When substitutional Sb on the Sn site (Sb_Sn) in PbSnTe2 (Amm2) (1 out of 6) is calculated with r²SCAN+rVV10, the lattice constant a is 4.598 Å, the lattice constant b is 4.495 Å, the lattice constant c is 12.54 Å, the mean distance from the doped site to its 5 nearest neighbours is 3.087 Å and the change in volume per atom is -1.204 %. When a (110) slab of Ba2AuP (thickness ≈ 8 Å, indices referred to the ordered cell) is calculated with PBEsol, the lattice constant a is 5.470 Å, the lattice constant b is 7.736 Å and the mean distance to the nearest neighbour is 3.277 Å. When MoPd5 (Cmmm) is calculated with r²SCAN, the lattice constant a is 3.922 Å, the lattice constant b is 11.66 Å and the lattice constant c is 3.910 Å. We ran r²SCAN on VCoNi2Si5 (Imm2) and found that its lattice constant a is 3.788 Å, its lattice constant b is 3.796 Å, its lattice constant c is 16.20 Å, its density is 5.241 g/cm³, its mean distance to the nearest neighbour is 2.308 Å and its shortest distance between two atoms is 2.295 Å. We ran r²SCAN on substitutional Na on the Al site (Na_Al) in purple plague (AuAl2) (Fm-3m) (with 12.5% sodium) and found that its lattice constant a is 6.086 Å, its mean distance from the doped site to its 4 nearest neighbours is 2.740 Å and its change in volume per atom is 3.824 %. When Ga2Al (P4/mmm) is calculated with r²SCAN, the lattice constant a is 2.890 Å and the lattice constant c is 6.354 Å. When Fe substituting for Zn in ZnN6 (C2) (1 in 4) is calculated with PBEsol, the lattice constant a is 11.11 Å, the lattice constant b is 5.461 Å, the lattice constant c is 7.143 Å, the mean distance from the doped site to its 4 nearest neighbours is 1.981 Å and the change in volume per atom is -0.545 %. We ran r²SCAN on substitutional Bi on the Y site (Bi_Y) in AlB2-type yttrium diboride (1 out of 8) and found that its lattice constant a is 3.268 Å, its lattice constant c is 3.951 Å, its mean distance from the doped site to its 12 nearest neighbours is 2.809 Å and its change in volume per atom is 0.307 %. When substitutional N on the O site (N_O) (next to 1 H and 1 Se) in KHSeO3 (potassium hydrogen selenite) (P-1) (1 out of 12) is calculated with HSE06, the lattice constant a is 5.179 Å, the lattice constant b is 5.775 Å, the lattice constant c is 6.808 Å, the mean distance from the doped site to its 2 nearest neighbours is 1.787 Å and the change in volume per atom is 1.612 %. When Te substituting for As in Sr2Cr3As2O2 (C2) (1 in 8) is calculated with PBEsol, the lattice constant a is 5.611 Å, the lattice constant b is 5.611 Å, the lattice constant c is 9.738 Å, the mean distance from the doped site to its 4 nearest neighbours is 2.617 Å and the change in volume per atom is 1.900 %. We ran r²SCAN on substitutional Rh on the Co site (Rh_Co) (site 5 of 5) in Co5Ni3Ag2 (P3m1) (with 20% rhodium) and found that its lattice constant a is 2.605 Å, its lattice constant c is 21.27 Å, its mean distance from the doped site to its 12 nearest neighbours is 2.587 Å and its change in volume per atom is 3.411 %. We ran r²SCAN on substitutional As on the N site (As_N) (site 3 of 3) in Ti4VC2N3 (R3m) (1 out of 12) and found that its lattice constant a is 3.036 Å, its lattice constant c is 37.10 Å, its mean distance from the doped site to its 6 nearest neighbours is 2.357 Å and its change in volume per atom is 3.698 %. We ran PBEsol on Pd substituting for Co (site 2 of 2) in TaMoCo4Pt2 (Amm2) (1 in 16) and found that its lattice constant a is 4.221 Å, its lattice constant b is 5.385 Å, its lattice constant c is 9.003 Å, its mean distance from the doped site to its 12 nearest neighbours is 2.655 Å and its change in volume per atom is 1.202 %. We ran r²SCAN on CaLaPTe (R3m) and found that its lattice constant a is 4.385 Å and its lattice constant c is 21.73 Å. When LaYGeSe (R3m) is calculated with r²SCAN, the lattice constant a is 4.266 Å and the lattice constant c is 21.01 Å. When Al6PAs5 (P-4m2) is calculated with r²SCAN, the lattice constant a is 3.993 Å and the lattice constant c is 16.92 Å.